compound & system & functional & remark & highest occupied level relative to that of the polar Pca2_1 phase, aligned at the anions [eV] & ΔE_CBM vs polar Pca21 phase (anion alignment) [eV] \\
\hline
tetragonal ZrO2:Ca,W (P42/nmc, 3.12% Ca and 3.12% W relative to all cations) & no applied stress, one SQS realization with cell contents Zr30CaWO64 & HSE06 on r2SCAN+rVV10 geometries & not checked against measurements & -0.16 & 0.24 \\
Ca,W co-doped antipolar orthorhombic Pbca HfO2 with 6.25% Ca and 6.25% W on the cation sites & no applied stress, one SQS realization with cell contents Hf28Ca2W2O64 & HSE06 on r2SCAN+rVV10 geometries & not checked against measurements & -0.04 & -0.10 \\
ZrO2:Sr,W (3.12 and 3.12 cat%, respectively) in the monoclinic P21/c phase & no applied stress, one SQS realization with cell contents Zr30SrWO64 & HSE06 on r2SCAN+rVV10 geometries & not checked against measurements & -0.04 & -0.13 \\
antipolar orthorhombic (Pbca) ZrO2 with Al on 6.25% of the cation sites and compensating vacancies on 1.56% of the O sites, the dopants filling adjacent cation planes in turn normal to the polar phase's b axis & Zr30Al2O63 cell at its equilibrium lattice parameters & HSE06 on r2SCAN+rVV10 geometries & not checked against measurements & -0.05 & -0.09 \\
antipolar orthorhombic (Pbca) ZrO2 with N on 1.56% of the anion sites and Cl on 1.56% of the anion sites & Zr32O62NCl cell at its equilibrium lattice parameters & HSE06 on r2SCAN+rVV10 geometries & not checked against measurements & 0.03 & -0.12 \\
antipolar o-Hf0.5Zr0.5O2 (Pbca) with 6.25% Pr cation substitution compensated by 1.56% vacancies on the O sublattice & no applied stress, one SQS realization with cell contents Hf15Zr15Pr2O63 & HSE06 on r2SCAN+rVV10 geometries & not checked against measurements; 4f levels left out & -0.06 & 0.08 \\
HfO2:La,P (3.12 and 3.12 cat%, respectively) in the monoclinic P21/c phase & no applied stress, one SQS realization with cell contents Hf30LaPO64 & HSE06 on r2SCAN+rVV10 geometries & not checked against measurements & -0.08 & 0.00 \\
monoclinic (P21/c) HfO2 with Sr on 6.25% of the cation sites and Ta on 12.5% of the cation sites & stress-free, one quasi-random Hf26Ta4Sr2O64 cell & HSE06 on r2SCAN+rVV10 geometries & not checked against measurements & -0.01 & -0.05 \\